Crystal, Space group, System, Method, Remark, Substitution energy [eV]
BaTiO₃, "C222₁, No. 20", "Bi on the Ba site (site 1 of 2), 1 in 6", HSE06 hybrid DFT, -, 6.0
Nb₃Bi, "Pm3̄n, No. 223", "Ag on the Bi site, 1 in 8", PET-OMAD-S (machine-learned potential), -, 0.9
GeBi₄Te₇, "P3̄m1, No. 164", "Cd on the Bi site (site 2 of 2), 1 in 12", DFT-LDA, doubtful: it includes the strain energy of another functional's geometry, 0.4
In2Al2P3As, Fmm2, "Te substituting for As, 1 in 4", HSE06 hybrid DFT, -, 1.4
HfSiC₂, "P4̄m2, No. 115", "P on the Si site, 1 in 8", r2SCAN meta-GGA, -, 1.3
Hf₂Ge, "I4/mcm, No. 140", "Cr on the Ge site, 1 in 8", MACE-MPA-0 (machine-learned potential), -, 2.4
Y₂FeZnC, "P4/mmm, No. 123", "Ni on the Fe site, 1 in 6", SevenNet-l3i5 (machine-learned potential), -, -0.4
NbIr, P4/mmm, "Ga substituting for Nb, 1 in 16", DFT (PBEsol), -, 0.3